First-principles data

Calculations on the (010) surface of orthorhombic Cu2GeSe3 [Imm2] (5.8 Å film) with DFT-LDA yield a work function of 4.97 eV.
With r2SCAN+rVV10, we obtain for Pt$_2$Ni$_2$Cu$_5$Al(100) [C2, #5] (4.2 Å thick film) a work function of 5.06 eV.
Calculations on Nb$_8$V$_2$Mo(110) [C2/m, #12] (8.7 Å thick film) with HSE03 yield a work function of 3.88 eV.
Calculations on Nb$_5$Bi(100) [Cmmm, #65] (6.9 Å thick film) with AM05 yield a work function of 4.04 eV.
With r2SCAN+SOC, we obtain for Ag$_3$Cu(100) [P4/nmm, #129] (8.5 Å thick film) a work function of 4.23 eV.
With DFT (PBEsol), we obtain for Sr$_3$MgIn$_2$(110) [P4/mmm, #123] (8.6 Å thick film) a work function of 3.13 eV.
With DFT (r2SCAN), we obtain for VIr$_3$(0001) [P6$_3$/mmc, #194] (4.3 Å thick film) a work function of 5.03 eV.
With r2SCAN+SOC, we obtain for the (001) surface of Sc3SeS2 [Immm] (11.1 Å film) a work function of 2.84 eV.
With DFT (r2SCAN), we obtain for Ir$_3$Zn$_2$(10-11) [R-3m, #166] (7.1 Å thick film) a work function of 4.89 eV.
Calculations on MoPd$_3$(100) [I4/mmm, #139] (7.7 Å thick film) with r2SCAN+rVV10 yield a work function of 5.01 eV.
With BEEF-vdW, we obtain for Pd$_6$NiIn$_5$(001) [Immm, #71] (6.5 Å thick film) a work function of 4.45 eV.
Calculations on MgCoAs(010) [Pnma, #62] (9.8 Å thick film) with DFT (PBEsol) yield a work function of 4.30 eV.
With DFT (r2SCAN), we obtain for BaAg$_2$Sn$_2$(100) [I4/mmm, #139] (7.2 Å thick film) a work function of 3.72 eV.
With hybrid DFT (HSE06), we obtain for ZrIn$_2$Ga(100) [I4/mmm, #139] (4.1 Å thick film) a work function of 3.85 eV.
With SOGGA, we obtain for a (110) film of AgCu$_3$ (t$_{film}$ ≈ 8 Å, surface ∥ parent {100}_cubic, outermost Ag → Rh) a work function of 4.74 eV.
With DFT (r2SCAN), we obtain for FePt$_3$Cu$_2$(010) [Cmmm, #65] (11.7 Å thick film) a work function of 5.05 eV.
With MVS, we obtain for NbSiC$_2$(100) [Pmn2$_1$, #31] (4.8 Å thick film) a work function of 4.35 eV.
Calculations on TaVRuAl(110) [F-43m, #216] (4.4 Å thick film) with DFT (PBEsol) yield a work function of 4.54 eV.
Calculations on the (11-20) surface of Y4PdCu2Zn [R-3m] (12.2 Å film) with hybrid DFT (HSE06) yield a work function of 3.29 eV.
With DFT (r2SCAN), we obtain for Sc$_5$Si$_3$(101) [I4/mcm, #140] (4.8 Å thick film) a work function of 3.37 eV.
Calculations on Fe$_6$ZrGe$_4$(0001) [R-3m, #166] (19.7 Å thick film) with DFT (r2SCAN) (remark: not the ground state) yield a work function of 5.14 eV.
Calculations on Ba$_2$Ca$_3$Ag$_2$(110) [C2/m, #12] (12.6 Å thick film) with r2SCAN+SOC yield a work function of 2.49 eV.
Calculations on Zr$_2$GaC MAX phase(11-20) (8.2 Å thick film) with DFT (r2SCAN) yield a work function of 2.91 eV.
With rev-vdW-DF2, we obtain for Sc$_3$TaNb$_2$C$_6$(010) [C2/m, #12] (4.8 Å thick film) a work function of 4.10 eV.